DFT results

Task: estimate the HSE06 result for a 2D sheet of lithium fluorosulfonate (C2/m, No. 12) (2L).
Answer: theoretical electronic band gap 8.1 eV

Task: estimate the PBEsol result for Mg3YSc3 (P63/m).
Answer: formation energy per atom 0.0 eV per atom

Task: estimate the r2SCAN result for Sc substituting for Ti in Ti3Sn (Pm-3m) (8.33% Sc).
Answer: lattice parameter along the a axis 4.181 Å, average of the 12 shortest interatomic distances from the doping site 2.993 Å and relative variation of the volume per atom 1.949 %

Q: What does PBEsol give for the point defect Pb_Mo in MoPd6Al (P4/mmm, No. 123) (sublattice concentration 1/4)?
A: The energy of substitution is -0.9 eV.

Task: estimate the HSE06 result for a (10-10) film of Sr3PdSn3Bi2 (about 14 Å thick (on the ordered crystal's own axes), with Eu for the outermost Sr) (remark: doubtful).
Answer: work function 3.2 eV

Q: What does AM05 give for CaMg2PBi (P3m1, No. 156) (remark: doubtful)?
A: The electron effective mass m* is 0.12 m0.

Q: What does r2SCAN+rVV10 give for the point defect V_Ni^{0} in Pd2Ni (I4/mmm, No. 139) (periodic cell with 27 atoms)?
A: The density of states within about 0.4 eV of the Fermi energy is 0.992 states/eV per atom, the spin polarisation in the vicinity of the Fermi level is -60.81 % and the maximum spin magnetic moment on a single atom is 1.117 μB.

Q: What does r2SCAN give for a neutral Ru vacancy in Ru2NiB2 (P4/mbm) (40-atom cell, from the pure elements)?
A: The formation energy is 1.4 eV.

Task: estimate the SG4 result for Te substituting for Se (site 3 of 4) in AuPSe4 (P-1) (1 in 24) (remark: doubtful: it includes the strain energy of another functional's geometry).
Answer: energy of substitution 0.3 eV

Q: What does r2SCAN+SOC give for CsK4H5 (C2/m)?
A: The reciprocal of the direction-averaged inverse hole effective mass is 1.671 m0.

Task: estimate the PBEsol result for SrYAuSe3 (P21/m, No. 11).
Answer: bulk modulus K 49 GPa

Q: What does r2SCAN give for a neutral Mo-on-Ta antisite (next to 2 Mo, 2 Ta and 4 W) in Ta3W3Mo2 (Amm2) (32-atom cell)?
A: The density of states within about 0.4 eV of the Fermi energy is 0.514 states/eV per atom.